FeNbGe (001) (Pnma), 10.5 Å thick layer; GGA-PBEsol (remark: doubtful); magnetic moment: 0.33 μB per atom
ZrF$_4$ (Ccce), 2D sheet, layer count 2; r²SCAN+D3(BJ); electron effective mass: 2.50 electron masses
MoSnSe$_4$, bromine atom occupying a selenium lattice site (BrSe) (next to 2 Mo and 1 Sn) in a sheet, sublattice concentration 1/24; GGA-PBEsol; substitution energy: -0.51 eV
ZnZr$_2$N (11$\bar{2}$0) (R$\bar{3}$m), 8.1 Å thick layer; vdW-DF-cx (remark: doubtful: it includes the strain energy of another functional's geometry); surface energy: 2.33 J/m²
Co$_2$Fe$_5$Mn (010) (Cmm2), 5.9 Å thick layer; GGA-PBEsol (remark: doubtful: the cells may be in different spin or electronic states, so their differences needn't come from the stated change); surface energy: 2.85 J/m²
In$_6$Ti$_5$ (Immm), neutral titanium monovacancy (VTi) (site 3 of 3), 33-atom supercell; r²SCAN; mean outward shift of the defect site's first shell of neighbours: -0.011 Å; largest shift of a host atom: 0.151 Å
MAX-phase GaNb$_2$C, zirconium atom occupying a niobium lattice site (ZrNb), sublattice concentration 1/16; GGA-PBEsol; density of states within about 0.4 eV of the Fermi level: 0.393 states/eV per atom
Ga$_3$InAsSb$_3$ (010) (Cm), 11.0 Å thick layer; r²SCAN; computed band gap: 0.00 eV
chalcopyrite ZnGeAs$_2$ (I$\bar{4}$2d), chromium atom occupying a germanium lattice site (CrGe), sublattice concentration 1/8; HSE; computed widest gap near the Fermi level: 0.474 eV; computed gap between filled and empty levels: 0.474 eV; net spin moment of the cell: 2 μB; largest spin moment on one atom: 2.948 μB; vs observed: undoped ZnGeAs2 (chalcopyrite, I-42d): band gap = 1.15 eV (300 K)
Ca$_5$SrS$_6$ (C2/m); rev-vdW-DF2; hole mass (harmonic mean over directions): 0.494 m_e
ZnRh$_9$W$_2$ (P4/mmm); optB86b-vdW; formation energy: -0.25 eV per atom
GaSe (P-6m2), Pt substituting for Se (site 2 of 2), 1 in 16; r²SCAN+rVV10; substitution energy: 1.81 eV